Calculated properties

Q: What does r2SCAN give for a Zn atom (bonded to 3 O; 3.86 Å from the defect) at an O vacancy (charge 0; the missing O was bonded to 1 In, 1 Ga and 1 Zn; nearest metals In at 1.5 Å, Zn at 1.7 Å, Ga at 2.7 Å, Zn at 2.9 Å and Zn at 3.5 Å) in low-density a-InGaZnO4 (ρ = 4.75 g/cm³) (remark: such values missed their lab check; a learned potential made the glass; includes a lasting rearrangement of the glass)?
A: The C_Q(⁶⁷Zn) is 57.8 MHz and the electric field gradient asymmetry parameter is 0.07.

Q: What does ωB97M-V//r²SCAN+rVV10 give for the reaction O-BCl2* + NH3 → O-BCl(NH2)* + HCl (co-reactant's ligand exchange; following O-H* + BCl3 → O-BCl2* + HCl; the grafted B is bonded to one O of the surface) on SiO2(101) surface (α-cristobalite) bearing 4.9 OH/nm² as single silanols (in-plane supercell area 1.63 nm²) (remark: r2SCAN+rVV10 missed its lab check on barriers)?
A: The forward reaction barrier from the adsorbed state is 1.06 eV and the E_TS relative to separated reactants is -0.47 eV.

Task: estimate the HSE06 on r²SCAN+rVV10 geometries result for a free-standing (110) film of 6 cation layers cut from tetragonal (P42/nmc) HfO2 (indexed on a 3.6 × 3.6 × 5.2 Å cell, with 1 H2O taken up on each face per 26 Å² cell) (remark: the same calculation in r2SCAN+rVV10 missed its lab check; it may have no barrier to the lower form; the bare film was held to its symmetry; only metastable).
Answer: energy of adsorption on the initially bare film, per H2O (negative when energetically favoured) -1.784 eV